Calculated properties

[ωB97M-V//ωB97X-D3(BJ)] the gas-phase dissociation PH2(NHMe)⁺ → PH(NHMe)⁺ + H (remark: not checked against measurements): D(0 K) = 1.89 eV
[ωB97M-V//ωB97X-D3(BJ)] W(CO)2(N2)⁻ + CO dissociation channel of gas-phase W(CO)3(N2)⁻ (remark: not checked against measurements): D(0 K) = 2.50 eV
[ωB97M-V//ωB97X-D3(BJ)] gas-phase dissociation GaMe(NHtBu)⁺ → Ga(NHtBu)⁺ + CH3 (remark: not checked against measurements): D(0 K) = 2.91 eV
[ωB97M-V//ωB97X-D3(BJ)] gas-phase dissociation GaF3(OMe2)⁻ (in loosely held pieces) → GaF2(OMe2) + F⁻ (remark: not checked against measurements): D(0 K) = 3.06 eV
[ωB97M-V//ωB97X-D3(BJ)] decomposition of gaseous AuCl(NH3)⁻ (loosely associated fragments) into neutral Au(NH3) and the Cl⁻ anion (remark: not checked against measurements): D(0 K) = 1.21 eV
[ωB97M-V//ωB97X-D3(BJ)] gas-phase dissociation As(vinyl)3⁺ → As(vinyl)2⁺ + C2H3 (remark: not checked against measurements): D(0 K) = 2.34 eV
[ωB97M-V//ωB97X-D3(BJ)] gas-phase dissociation BCl2(OMe)⁻ → BCl2⁻ + OCH3 (remark: not checked against measurements; the ion is at best metastable): D(0 K) = 4.03 eV
[ωB97M-V//ωB97X-D3(BJ)] the gas-phase dissociation PtF5⁺ → PtF4 + F⁺ (remark: not checked against measurements; far from the other functionals): D(0 K) = 5.44 eV
[ωB97M-V//ωB97X-D3(BJ)] the gas-phase dissociation Rh(hfac)(cod)⁺ → Rh(cod)⁺ + hfac, cod: 1,5-cyclooctadiene, hfac: hexafluoroacetylacetonato (remark: not checked against measurements): D(0 K) = 3.15 eV
[ωB97M-V//ωB97X-D3(BJ)] the gas-phase dissociation Se(NH2)(OiPr)⁻ → Se(OiPr) + NH2⁻ (remark: not checked against measurements): D(0 K) = 2.17 eV
[ωB97M-V//ωB97X-D3(BJ)] gas-phase dissociation ZrCl(OMe)⁺ → ZrCl⁺ + OCH3 (remark: not checked against measurements): D(0 K) = 5.29 eV
[ωB97M-V//ωB97X-D3(BJ)] gas-phase elimination of an atomic oxygen anion from PtO2⁻ to leave PtO (remark: not checked against measurements; unsure, as CCSD(T) disagrees): D(0 K) = 5.85 eV
[ωB97M-V//ωB97X-D3(BJ)] the gas-phase dissociation NiOI⁻ → NiI + O⁻ (remark: not checked against measurements; unsure, as CCSD(T) disagrees): D(0 K) = 4.91 eV
[ωB97M-V//ωB97X-D3(BJ)] gas-phase dissociation SnMe3(SiMe3)⁻ → SnMe3⁻ + SiMe3 (remark: not checked against measurements; the ion is at best metastable): D(0 K) = 0.81 eV
[ωB97M-V//ωB97X-D3(BJ)] reaction NbI⁺(g) → Nb⁺(g) + I(g) (remark: not checked against measurements; includes a large, rough spin-orbit shift; an atom's spin-orbit lowering may be too small): D(0 K) = 2.62 eV
[ωB97M-V//ωB97X-D3(BJ)] gas-phase dissociation BCl2(dmp)⁺ → BCl2 + dmp⁺ (rearranged), dmp: 3-dimethylaminopropyl (remark: not checked against measurements): D(0 K) = 1.65 eV
[ωB97M-V//ωB97X-D3(BJ)] the gas-phase dissociation Sr(O2CH)⁺ → Sr⁺ + O2CH (remark: not checked against measurements): D(0 K) = 5.38 eV
[ωB97M-V//ωB97X-D3(BJ)] gas-phase dissociation Zn(MeCp)2⁻ (rearranged) → Zn(MeCp) + MeCp⁻ (remark: not checked against measurements): D(0 K) = 1.26 eV
[ωB97M-V//ωB97X-D3(BJ)] gas-phase elimination of an atomic bromine anion from SbClBr2⁻ to leave SbClBr (remark: not checked against measurements): D(0 K) = 1.45 eV
[ωB97M-V//ωB97X-D3(BJ)] gas-phase dissociation CH2=C=O⁺ → CH2C⁺ + O, parent molecule: ketene (remark: not checked against measurements): D(0 K) = 8.94 eV
[ωB97M-V//ωB97X-D3(BJ)] gas-phase dissociation Zr(OiPr)⁺ → Zr⁺ + OiPr (remark: not checked against measurements; an atom's spin-orbit lowering may be too small): D(0 K) = 5.50 eV
[ωB97M-V//ωB97X-D3(BJ)] gas-phase dissociation CNMe⁺ → CH2NC⁺ + H, parent molecule: methyl isocyanide (remark: not checked against measurements): D(0 K) = 1.89 eV
[ωB97M-V//ωB97X-D3(BJ)] the gas-phase dissociation SeOF2⁺ → SeF2 + O⁺ (remark: not checked against measurements): D(0 K) = 6.40 eV
[ωB97M-V//ωB97X-D3(BJ)] gas-phase dissociation SiMe2I2⁻ → SiMeI2⁻ + CH3 (remark: not checked against measurements): D(0 K) = 1.86 eV